DFT results

Q: What does r²SCAN+rVV10 give for LiSiBO4 (I-4)?
A: The magnetic moment is 0.00 μB/atom.

Task: estimate the r²SCAN result for HgMgLi2 (Fm-3m).
Answer: magnetic moment 0.00 μB/atom

Task: estimate the r²SCAN result for Ga2Li (Immm).
Answer: magnetic moment 0.00 μB/atom

Task: estimate the r²SCAN result for Pb2Cs3F7 (Cmc2_1).
Answer: magnetic moment 0.00 μB/atom

Task: estimate the r²SCAN result for KGaO2 (Ima2).
Answer: magnetic moment 0.00 μB/atom

Task: estimate the r²SCAN result for BiGaP2O8 (C2).
Answer: magnetic moment 0.00 μB/atom

Q: What does r²SCAN give for Hg3SrGe (I4mm)?
A: The magnetic moment is 0.00 μB/atom.

Task: estimate the r²SCAN result for ZnLi2SiTe4 (I-42m).
Answer: magnetic moment 0.00 μB/atom

Task: estimate the r²SCAN result for rubidium tungstate (C2/m).
Answer: magnetic moment 0.00 μB/atom

Task: estimate the GGA-PBE result for NbHfCN (P4/mmm).
Answer: magnetic moment 0.00 μB/atom

Q: What does r²SCAN give for TaSm3O7 (Ama2) (remark: 4f moments left out)?
A: The magnetic moment is 0.00 μB/atom.

Q: What does r²SCAN give for In3Cd (Pm-3m)?
A: The magnetic moment is 0.00 μB/atom.